Computed values

Crystal, Space group, Case, Method, Result
orthorhombic BaTiO₃, C222₁, "ruthenium atom occupying a titanium lattice site (Ru(Ti)) (site 1 of 2), 1 in every 6 substituted", r2SCAN meta-GGA, net μ_spin per cell 2 Bohr magnetons; maximum spin magnetic moment on a single atom 1.242 Bohr magnetons
monoclinic Hf₂RuSi₂, C2/m, -, r2SCAN meta-GGA, DOS within ~0.4 eV of E_F 0.439 states/eV per atom